DFT results

Ga-site Pt (Pt$_\text{Ga}$) in hexagonal gallium nitride (charge +2, spin 1/2, about Cs symmetry, nucleus: Ga with 4 N at 1.93 to 2.02 Å, 3.27 Å from the atom with the most spin, mean of 2 alike) was studied in DD-PBE0 on HSE06 geometries, where its nuclear quadrupole coupling constant (NQCC) of gallium-69 equals 24.3 MHz and its atomic spin population (Voronoi partitioning) equals 0.004 electrons.